Computed values

Within r2SCAN+rVV10, Cs3As (No. 185) is found to have a shear modulus G of 6 GPa and an E-modulus of 14 GPa.

Within r2SCAN+rVV10, RbGdSi(CN2)4 (No. 82) is found to have a shear modulus G of 16 GPa and an E-modulus of 41 GPa.

Rb3YTeO6 (No. 167) was studied in r²SCAN, where its shear modulus G equals 27 GPa and its E-modulus equals 69 GPa.

Within r²SCAN, Ta2NiAl3 (No. 194) is found to have a shear modulus G of 131 GPa and an E-modulus of 318 GPa.

Within r²SCAN, Sc4C2SbH2 (P63/mmc) is found to have a shear modulus G of 74 GPa and an E-modulus of 181 GPa.

Au4Al3 (No. 139) was studied in r²SCAN, where its shear modulus G equals 18 GPa and its E-modulus equals 52 GPa.

Within r2SCAN+rVV10, Nb(S2)(P2S6) (Cmce) is found to have a shear modulus G of 11 GPa and an E-modulus of 26 GPa.

Within r²SCAN, Na2ScHf2As3S2 (No. 139) is found to have a shear modulus G of 43 GPa and an E-modulus of 108 GPa.

Within r²SCAN, CaSi4O9 (P-1) is found to have a shear modulus G of 29 GPa and an E-modulus of 70 GPa.

La3Ni (Pnma) was studied in r²SCAN, where its shear modulus G equals 12 GPa and its E-modulus equals 31 GPa.

Within r2SCAN+rVV10, LiNi4CoO6 (No. 12) is found to have a shear modulus G of 105 GPa and an E-modulus of 268 GPa.

Mg5In2Ga4O8(PO4)4 (C2/m) was studied in r²SCAN, where its shear modulus G equals 71 GPa and its E-modulus equals 181 GPa.